Computed values

DFT-HSE06 gives the (11-20) facet of ordered Cd0.25Hg0.75Te in R3m (4.6 Å thick layer) a calculated band gap of 2.11 eV.
r²SCAN+rVV10 predicts that Pd substituting for Co in V3Co in Pm-3n (1 in 8) (remark: doubtful: the average over energy may be far from the value at the Fermi level itself, and can even change the other way) has a density of states within about 0.4 eV of the Fermi level of 0.996 states/eV per atom.
DFT-PBEsol predicts that C-site O in MgScZr2C in P4/mmm (1/6 substitution) has a substitution energy of -4.47 eV.
DFT-HSE06 gives a neutral Al monovacancy in EuGa2Al2 in I4/mmm (25-atom host supercell) a density of states within about 0.4 eV of the Fermi level of 0.233 states/eV per atom, a spin polarisation near the Fermi level of 6.68 %, a net spin moment of the cell of 35.1 μB and a largest spin moment on one atom of 6.964 μB.
PET-MAD-S 1.6+D3(BJ) (machine-learned potential) gives Ca6SeTe5 in C2/m a bulk modulus of 43 GPa.
PET-OMat-S (machine-learned potential) gives the (0 0 1) facet of HfTiSi in P4/nmm (14.5 Å thick layer) a surface energy of 1.65 J/m2.
r²SCAN+SOC gives a neutral Cu interstitial in La4Pt3Cu in Pmm2 (32-atom cell, from the pure elements) (remark: doubtful: it includes the strain energy of another functional's geometry) a formation energy of 0.82 eV.
DFT-PBEsol gives the (1 0 0) facet of Ag8Ga in I4/mmm (8.5 Å thick layer) a surface energy of 1.17 J/m2.
DFT-HSE06 predicts that AgAl4InSe8 in P-42m has a calculated band gap of 1.56 eV.
DFT-HSE06 predicts that CsKPb2Br6 in Amm2 has a calculated band gap of 3.64 eV.
DFT-PBEsol predicts that AgCu3 in Imma has a formation energy of 0.07 eV/atom.
DFT-PBEsol predicts that a neutral As monovacancy in AuAsO4 in I-4 (48-atom host supercell) has a net spin moment of the cell of 5 μB and a largest spin moment on one atom of 0.891 μB.
DFT-HSE06 predicts that Al-site In in GaAlB2As4 in Amm2 (1/4 substitution) (remark: doubtful: it includes the strain energy of another functional's geometry) has a substitution energy of 1.18 eV.
DFT-PBEsol gives RuRh2Pt in I-4m2 a bulk modulus of 309 GPa.
rSCAN gives CsNaPo in P4/nmm a formation energy of -1.07 eV/atom.
DFT-r2SCAN predicts that the (1 0 0) facet of Cs2RhF4Cl2 in I4/mmm (3.5 Å thick layer) has an electron affinity of 5.73 eV.
DFT-r2SCAN gives In-site Mg (6-fold site) in In2Ga2S3Te in Pm (1/8 substitution) a calculated widest gap near the Fermi level of 1.048 eV and a calculated gap between filled and empty levels of 0.000 eV.
DFT (LDA) predicts that the (1 0 1) facet of Ir4Cu in I4/m (12.8 Å thick layer) has a calculated band gap of 0.00 eV.
rMS-RPBEl gives the (11-20) surface of Nb2Mo3 in R-3m (9.0 Å film) (remark: doubtful: it includes the strain energy of another functional's geometry) a surface energy of 2.72 J/m2.
PET-OMat-S (machine-learned potential) gives S substituting for Cl (12-fold site) in Ba2SrCl6 in P-62m (1 in 36) a substitution energy of 2.88 eV.
DFT-r2SCAN predicts that Co4NiCu in P3m1 has a transverse speed of sound in a polycrystal of 3.144 km/s and an elastic Debye temperature of 473.5 K.
DFT-HSE06 predicts that CaIrAl6 in P4/mmm has a calculated band gap of 0.00 eV.
PET-OMat-S (machine-learned potential) predicts that PtCuZn3 in C2/c has a lowest optical phonon at the zone centre (negative if imaginary) of 50.18 cm⁻¹.
SevenNet-l3i5 (machine-learned potential) gives the (11-20) facet of Y3C2 in R-3m (9.0 Å thick layer) a surface energy of 1.41 J/m2.
HISS predicts that the (110) surface of MoO2 in Fm-3m (8.7 Å film) has an electron affinity of 2.68 eV.
DFT-PBEsol predicts that a neutral H interstitial in BaMnAs2O8 in C2/m (36-atom cell, from the pure elements) (remark: not the ground state) has a formation energy of -0.54 eV.
GAM predicts that the (100) surface of NbV6Mo2 in C2/m (9.1 Å film) has a density of states within about 0.2 eV of the Fermi level of 1.243 states/eV per atom.
DFT-PBEsol predicts that Pd2Ag2Al in I4/mmm (remark: without LO-TO splitting) has a highest zone-center phonon frequency of 337 cm-1.
OFR2 predicts that a neutral Sn monovacancy (site 1 of 5) in ordered Sn0.4375Ge0.125Si0.4375 in P2 (32-atom cell, chemical potentials of the pure elements) (remark: doubtful: it includes the strain energy of another functional's geometry) has a formation energy of 2.07 eV.
GAM gives NbFeSe2 in P21/c (remark: doubtful: it includes the strain energy of another functional's geometry) a formation energy of -0.25 eV/atom.
SG4 predicts that MgHg4STe4 in I-4m2 (remark: doubtful: it includes the strain energy of another functional's geometry) has a formation energy of -0.22 eV/atom.
MS0 gives In-site Sn (site 7 of 7) in In7GaP6As2 in P3m1 (1/21 substitution) (remark: doubtful: it includes the strain energy of another functional's geometry) a substitution energy of 1.07 eV.